According to RPBE//rev-vdW-DF2, the reaction CH3F* → CH3* + F* on Al/Cu-terminated θ-CuAl2(101) (remark: not checked against measurements) has an energy of reaction with all species adsorbed separately of -2.04 eV. At the r2SCAN+rVV10 level, the reaction Si-O + H2 → Si-H + H-O of one molecule with one Si-O bond in low-density amorphous SiO2 (at one 1.62 Å bond picked for a low transition state, with the attacked Si bonded to 4 O, and the leaving O to 2 Si at an angle of 129° to the bond) (remark: this method missed its lab check on reaction energies; the glass is a bond-switching model) shows an energy change on reaction, starting from the free gas and the gas-free glass (negative when favoured) of 1.40 eV. At the optB88-vdW//rev-vdW-DF2 level, CH2CHCH2O(ads) → CH2CHCHO(ads) + H(ads) on the Ni(111) surface (remark: not checked against measurements) shows an energy of reaction with all species adsorbed separately of -0.41 eV. According to HSE06-D3(BJ)//r2SCAN+rVV10, the reaction O-H* + Sn(iPr)(NMe2)3 → O-Sn(iPr)(NMe2)2* + HNMe2 (first ligand exchange) on hydroxylated rutile SnO2(110) at terminal and bridging OH coverages of 4.7 and 4.7 per nm² (1.29 nm² cell) (remark: not checked against measurements; other bonds change too; sensitive to the slab's thickness) has an energy change on going from the separated reactants to the separated products of -1.19 eV, a reaction energy excluding product desorption (separated reactants to adsorbed products) of -1.69 eV and a ΔE_des of the gaseous product of 0.50 eV. At the rev-vdW-DF2 level, the CCHCH2CHCCHCHC* + O* → CCHCHCHCCHCHC* + OH* step on the (111) surface of Pt (remark: not checked against measurements) shows an energy of reaction with all species adsorbed separately of 0.21 eV. At the PBE0-D3(BJ) on r2SCAN+rVV10 geometries level, the reaction Zr-O + H2 → Zr-H + H-O of one molecule with one Zr-O bond in non-crystalline Zr2Al2O7 (at one 2.21 Å bond picked as typical, with the attacked Zr bonded to 7 O, and the leaving O to 2 Al and 1 Zr at angles of 97° and 139° to the bond) (remark: the same calculation in r2SCAN+rVV10 missed its lab check on reaction energies; a learned potential made the glass; other bonds change too; the search is unsure in glasses with a metal; the attacked bond doesn't fully break) shows an energy change on reaction, starting from the free gas and the gas-free glass (negative when favoured) of 1.84 eV. According to optB88-vdW//rev-vdW-DF2, *Al(CH3)2Cl → *Al(CH3)2 + *Cl on NiAl(100) (Al-terminated) (remark: this method puts whole depositions too far uphill) has an energy of reaction with all species adsorbed separately of -0.14 eV. At the r2SCAN+rVV10 level, the etch step (*C)2(*CH)CH + F2(g) → (*C)2CHF + *CHF (F2 breaking the C-C dimer bond) on mono-H diamond(100)-(2×1), one H per dimer atom (1.01 nm² cell) (remark: not checked against measurements) shows a reaction energy ΔE_r from the isolated reactants to the product of -2.32 eV and a product energy relative to the isolated reactants, at the most favourable site found of -2.87 eV. According to r2SCAN+rVV10//rev-vdW-DF2, the reaction Rh(C2H4)2(Cp)* + O* → Rh(C2H4)2* + cyclo[CH(O)CHCHCHCH]* on Rh(100) (remark: this method puts whole depositions too far uphill; an adsorbate's ring lies on the surface, and has nearly left its metal) has an energy of reaction with all species adsorbed separately of -0.40 eV. According to r2SCAN+rVV10, the etch step *Ru + *F → RuF(g) (the Ru is an adatom, and takes F from the terrace) on RuAl(110) surface carrying 1.0 F atoms per nm² on its terrace (1.00 nm² cell) (remark: not checked against measurements; r2SCAN+rVV10's magnetism here may be an artefact; the open-shell product is less sure) has a ΔE_r for forming the separated products of 5.43 eV. At the r2SCAN+rVV10//rev-vdW-DF2 level, the reaction cyclo[C(CH3)N(CH3)SiH2N(CH3)]* → cyclo[C(CH3)N(CH3)SiHN(CH3)]* + H* on Ni/Si-terminated NiSi(010) (axes b < a < c) (remark: not checked against measurements) shows an energy of reaction with all species adsorbed separately of -0.37 eV. At the r2SCAN on r2SCAN+rVV10 geometries level, the reaction Si-C + H2S → Si-SH + H-C of one molecule with one Si-C bond in Si32C16O48H32 supercell representing OSG (SiCOH) with one CH2 bridge per three oxygen bridges (at one 1.84 Å bond picked as typical, with the attacked Si bonded to 3 O and 1 C, and the leaving C to 2 H and 2 Si at angles of 110°, 110° and 110° to the bond) (remark: the same calculation in r2SCAN+rVV10 missed its lab check on reaction energies; the glass is a bond-switching model) shows an energy change on reaction, starting from the free gas and the gas-free glass (negative when favoured) of 1.00 eV. At the rev-vdW-DF2 level, *CH3CCH → *CH2CCH + *H on Ni2Al3(10-11) (Al-terminated) (remark: not checked against measurements) shows an energy of reaction with all species adsorbed separately of -0.08 eV. According to RPBE//rev-vdW-DF2, the reaction Ni(Me-amd)* → Ni* + Me-amd* on Si-terminated NiSi2(111) precovered with 5.2 CH3 per nm² (1.15 nm² cell, Me-amd: N,N'-dimethylacetamidinate) (remark: this method puts whole depositions too far uphill) has an energy of reaction with all species adsorbed separately of 0.42 eV. According to r2SCAN+rVV10//rev-vdW-DF2, the reaction Ti(CH3CH(CH3)O)2* → Ti(CH3CH(CH2)O)(CH3CH(CH3)O)* + H* on Si/Ti-terminated C54-TiSi2(131) (axes a < b < c) (remark: this method puts whole depositions too far uphill) has an energy of reaction with all species adsorbed separately of 0.32 eV. According to r2SCAN+rVV10, the reaction Si-O + H2S → Si-SH + H-O of one molecule with one Si-O bond in amorphous Si28B6P4O75 (BPSG, 3 B : 2 P : 14 Si) (mean over 3 typical bonds) (remark: this method missed its lab check on reaction energies; the glass is a bond-switching model) has an energy change on reaction, starting from the free gas and the gas-free glass (negative when favoured) of 1.37 eV. According to rev-vdW-DF2 on r2SCAN+rVV10 geometries, the reaction Hf-O + HBr → Hf-Br + H-O of one molecule with one Hf-O bond in non-crystalline Hf2Si2O5N2 (at one 1.97 Å bond picked as typical, with the attacked Hf bonded to 4 O and 2 N, and the leaving O to 2 Hf at an angle of 132° to the bond) (remark: the same calculation in r2SCAN+rVV10 missed its lab check on reaction energies; a learned potential made the glass; other bonds change too; the search is unsure in glasses with a metal; the molecule falls apart with no barrier; the attacked bond doesn't fully break) has an energy change on reaction, starting from the free gas and the gas-free glass (negative when favoured) of 0.91 eV. At the rev-vdW-DF2 level, N2H4* dissociation to NH2NH* + H* on Cl/Ru(0001) with 5.9 Cl atoms/nm² (1.02 nm² cell) (remark: not checked against measurements) shows an energy of reaction with all species adsorbed separately of -0.02 eV. According to r2SCAN+rVV10, the etch step *IrF5 + *F → IrF6(g) (the Ir is an adatom, and takes F from the terrace) on (111) surface of iridium carrying 8.8 F per nm² on the terrace (1.02 nm² cell) (remark: not checked against measurements; the path was followed in a higher electronic state) has a surface reaction energy before product desorption of 0.74 eV. At the rev-vdW-DF2 level, SiH3Cl* → SiH3* + Cl* on Co/Si-terminated CoSi(100) with 3.4 preadsorbed CH2CHCH2 per nm² (1.17 nm² cell) (remark: not checked against measurements; the layer rearranges into a higher form than its reference, and a lower one may exist; it may split as it lands) shows an energy of reaction with all species adsorbed separately of -0.27 eV. At the rev-vdW-DF2 level, SiH2Br2(ads) → SiH2Br(ads) + Br(ads) on the Mo(111) surface (remark: not checked against measurements) shows an energy of reaction with all species adsorbed separately of -2.92 eV. According to r2SCAN+rVV10, the reaction I* + H* → HI(g) (recombinative desorption) at two top atoms that face each other across a trough (Ge-I and Ge-H) on Ge(110) surface with its remaining dangling bonds terminated by H (1.36 nm² cell) (remark: not checked against measurements) has a ΔE to the non-interacting products (reaction energy) of 2.66 eV. According to rev-vdW-DF2, the NH2* + O* → NH* + OH* step on the (001) facet of the η2 phase of CuAl with Al/Cu termination, Miller indices referred to axes b < c < a (remark: not checked against measurements) has an energy of reaction with all species adsorbed separately of 0.78 eV. According to HSE06-D3(BJ)//r2SCAN+rVV10, the reaction OH* + CF3COOH → O2CCF3* + H2O (surface group's replacement) on hydroxylated bixbyite Y2O3(111) (3.1 bridging OH nm⁻²) (1.94 nm² cell) (remark: not checked against measurements) has an energy change on going from the separated reactants to the separated products of -1.23 eV.